excess Sn atom in non-crystalline SiO2, q = +1, cell-to-cell mean by DD-PBE0 on r2SCAN geometries (remark: the same calculation in r2SCAN missed its lab check; a learned potential made the glass) => activation barrier for moving 10 Å from the ground-state site 0.79 eV
beta-trisilicon tetranitride, substitutional aluminum impurity at the silicon site, charge 0, spin 1/2, about Cs symmetry, nucleus: Si with 4 N at 1.73 to 1.74 Å, 3.36 Å from the atom with the most spin, mean of 4 alike by HSE06 => net spin within the atom's Voronoi cell 0.000 electrons, local s-channel spin population (PAW-sphere projection) -0.001 electrons, p-projected spin magnetization within the atom's PAW sphere -0.001 electrons, d-projected spin magnetization within the atom's PAW sphere 0.001 electrons
Y-doped wurtzite Al0.75Sc0.25N with Y on 16.7% of cation sites, (0001) film, +3% epitaxial strain, one Al28Sc12Y8N48 SQS supercell, single-domain state by r²SCAN (remark: the same calculation in r2SCAN+rVV10 missed its lab check) => effective piezoelectric coefficient d33,f of a clamped film along the film normal 21.13 pm/V
SiO2 on the Si3N4 substrate in model 2, O atom (bonded to 2 Si at 1.68 to 1.69 Å with an angle of 116°; 2.1 Å into the amorphous Si3N4 from the interface) in a stack by PBEsol ΔSCF on HSE06 geometries (remark: atoms' shifts narrowly missed their lab check; one small model of the interface; includes this model's interface dipole) => O 1s binding energy shift relative to the average inside the amorphous SiO2 -0.73 eV, initial-state O 1s CLS (vs. a-SiO2 interior average) 0.07 eV, final-state term of ΔEB(O 1s) relative to the mean line inside the a-SiO2 -0.80 eV